Simulation summary

crystal	space group	system	theory	HSE06 band gap with 42% exact exchange [eV]
BeCO3	Pma2	share: 42	HSE06 with 42% exact exchange	9.19